First-principles data

cyclo[C(CHCH3)CHCHCHCH](ads) + O(ads) → cyclo[C(CHCH2)CHCHCHCH](ads) + OH(ads) on Co(0001); r²SCAN+rVV10//rev-vdW-DF2 (remark: the same calculation in rev-vdW-DF2 missed its lab check); reaction barrier referenced to the separately adsorbed reactants 0.62 eV
reaction Ru(C6H6)(tmm)* + O* → Ru(CH2C(CH)CH2)(C6H6)* + OH* on Ru(0001), tmm: trimethylenemethane; rev-vdW-DF2 (remark: this method missed its lab check); reaction barrier referenced to the separately adsorbed reactants 1.49 eV
surface step CH3* + O* → CH2* + OH* on the (111) face of copper; rev-vdW-DF2 (remark: this method missed its lab check); reaction barrier referenced to the separately adsorbed reactants 1.13 eV
the reaction Al(CH3)3F* + RuF4* → Al(CH3)2F* + Ru(CH3)F4* on Al-terminated RuAl(100); optB88-vdW//rev-vdW-DF2 (remark: the same calculation in rev-vdW-DF2 missed its lab check; the barrier may be too low, as DFT didn't follow the whole path; only an estimate, as no saddle converged); reaction barrier referenced to the separately adsorbed reactants 0.99 eV
reaction Mo((CH3)3CN)2(N(CH3)2)(NH2)* + H* → Mo((CH3)3CN)2(NH2)* + HN(CH3)2* on Mo/N-terminated β-Mo2N(001); rev-vdW-DF2 (remark: this method missed its lab check; the program warned about an electronic state; the saddle is only one stage's, and another may be higher; DFT didn't follow the whole path); reaction barrier referenced to the separately adsorbed reactants 1.65 eV
TiI* + H* → Ti* + HI* on Al3Ti (110), Al-terminated surface; rev-vdW-DF2 (remark: this method missed its lab check; a lower minimum lies just before the saddle); reaction barrier referenced to the separately adsorbed reactants 2.20 eV
HCl* + O* → OH* + Cl* on an Si-terminated TaSi2(10-12) slab; RPBE//rev-vdW-DF2 (remark: the surface itself rearranges); reaction barrier referenced to the separately adsorbed reactants 0.41 eV
the reaction RhCl* + H* → Rh* + HCl* on Rh(111); optB88-vdW//rev-vdW-DF2 (remark: the same calculation in rev-vdW-DF2 missed its lab check; only an estimate, as no saddle converged); reaction barrier referenced to the separately adsorbed reactants 1.49 eV
the reaction H2* + F* → HF* + H* on Mo(321); RPBE//rev-vdW-DF2; reaction barrier referenced to the separately adsorbed reactants 1.31 eV
reaction NH* + O* → OH* + N* on Al-terminated θ-CuAl2(001); optB88-vdW//rev-vdW-DF2 (remark: the same calculation in rev-vdW-DF2 missed its lab check); reaction barrier referenced to the separately adsorbed reactants 1.94 eV
RhF2* + H* → RhF* + HF* step on the (110) surface of RhAl with mixed Al/Rh termination; r²SCAN+rVV10//rev-vdW-DF2 (remark: the same calculation in rev-vdW-DF2 missed its lab check; only an estimate, as no saddle converged; further bonds break past the saddle); reaction barrier referenced to the separately adsorbed reactants 1.65 eV
RhSi(011) surface process RhCl3* + H* → RhCl2* + HCl* (terminating layer Si, MnP-type crystal, axis order b < a < c); rev-vdW-DF2 (remark: this method missed its lab check; the saddle is only one stage's, and another may be higher; DFT didn't follow the whole path); reaction barrier referenced to the separately adsorbed reactants 0.82 eV
the reaction NH3* + F* → NH2* + HF* on Si-terminated NbSi2(10-12); rev-vdW-DF2 (remark: this method missed its lab check); reaction barrier referenced to the separately adsorbed reactants 1.20 eV
NH3* + O* → NH2* + OH* step on the (110) surface of NiAl with mixed Al/Ni termination; rev-vdW-DF2 (remark: this method missed its lab check); reaction barrier referenced to the separately adsorbed reactants 0.83 eV
WOCl4* + SiI3* -> WOCl3* + SiClI3* on Si-terminated tetragonal WSi2 (112); optB88-vdW//rev-vdW-DF2 (remark: the same calculation in rev-vdW-DF2 missed its lab check; close to its periodic image, so may depend on the cell's size; the barrier may be far too high, as the path may not begin at the reactant's lowest pose; only an estimate, as no saddle converged; further bonds break past the saddle); reaction barrier referenced to the separately adsorbed reactants 0.97 eV
the reaction Ir(EtCp)(chd)* + O* → Ir(cyclo[C(CHCH3)CHCHCHCH])(chd)* + OH* on Ir(111), chd: 1,3-cyclohexadiene; optB88-vdW//rev-vdW-DF2 (remark: the same calculation in rev-vdW-DF2 missed its lab check); reaction barrier referenced to the separately adsorbed reactants 1.34 eV
reaction Al(N(CH3)2)3* + TiCpCl3* → Al(N(CH3)2)3Cl* + TiCpCl2* on Al-terminated γ-TiAl(110); optB88-vdW//rev-vdW-DF2 (remark: the same calculation in rev-vdW-DF2 missed its lab check; close to its periodic image, so may depend on the cell's size); reaction barrier referenced to the separately adsorbed reactants 0.59 eV
surface step CHCHC(CHC)CHC* + O* → CCHC(CHC)CHC* + OH* on the (111) face of nickel; r²SCAN+rVV10//rev-vdW-DF2 (remark: the same calculation in rev-vdW-DF2 missed its lab check); reaction barrier referenced to the separately adsorbed reactants 1.26 eV
surface step N2H4* + O* → NH2NH* + OH* on the (110) face of tungsten; RPBE//rev-vdW-DF2 (remark: the barrier may be too low, as DFT didn't follow the whole path); reaction barrier referenced to the separately adsorbed reactants 0.63 eV
reaction Ni(iPr-amd)* + H* → Ni* + HiPr-amd* on Si-terminated NiSi2(111), HiPr-amd: N,N'-diisopropylacetamidine, iPr-amd: N,N'-diisopropylacetamidinate; r²SCAN+rVV10//rev-vdW-DF2 (remark: the same calculation in rev-vdW-DF2 missed its lab check; a much lower path may exist); reaction barrier referenced to the separately adsorbed reactants 1.76 eV
Ir(C2H5)(CO)3* + H* → Ir(CO)3* + C2H6* step on the (110) surface of IrAl with mixed Al/Ir termination; rev-vdW-DF2 (remark: this method missed its lab check); reaction barrier referenced to the separately adsorbed reactants 1.00 eV
Langmuir–Hinshelwood step MoI* + H* → Mo* + HI* on Si-terminated tetragonal MoSi2(112); optB88-vdW//rev-vdW-DF2 (remark: the same calculation in rev-vdW-DF2 missed its lab check); reaction barrier referenced to the separately adsorbed reactants 2.57 eV
reaction TiF* + H* → Ti* + HF* on Si-terminated C49-TiSi2(021) (axes a < c < b); RPBE//rev-vdW-DF2 (remark: only an estimate, as no saddle converged); reaction barrier referenced to the separately adsorbed reactants 2.89 eV
the reaction Ta(NH2)Cl2* + H* → Ta(NH2)Cl* + HCl* on N-terminated ε-TaN(10-11); r²SCAN+rVV10//rev-vdW-DF2 (remark: the same calculation in rev-vdW-DF2 missed its lab check; a much lower path may exist; the saddle is mainly another motion than the bond's breaking; a reactant or product has no intact minimum); reaction barrier referenced to the separately adsorbed reactants 3.37 eV
reaction ZrI2* + H* → ZrI* + HI* on Si-terminated ZrSi2(021) (axes c < a < b); optB88-vdW//rev-vdW-DF2 (remark: the same calculation in rev-vdW-DF2 missed its lab check; probably too high; only an estimate, as no saddle converged); reaction barrier referenced to the separately adsorbed reactants 2.36 eV
the reaction Al(N(CH3)2)2* + ScI3* → Al(N(CH3)2)2I* + ScI2* on Al/Sc-terminated Al3Sc(111); r²SCAN+rVV10//rev-vdW-DF2 (remark: the same calculation in rev-vdW-DF2 missed its lab check); reaction barrier referenced to the separately adsorbed reactants 0.98 eV
the reaction CoCl2* + Si* → CoCl* + SiCl* on Co/Si-terminated CoSi(100); RPBE//rev-vdW-DF2 (remark: the saddle is only one stage's, and another may be higher; the barrier may be too low, as DFT didn't follow the whole path; DFT didn't follow the whole path; the top lies below the separated reactants or products); reaction barrier referenced to the separately adsorbed reactants -0.08 eV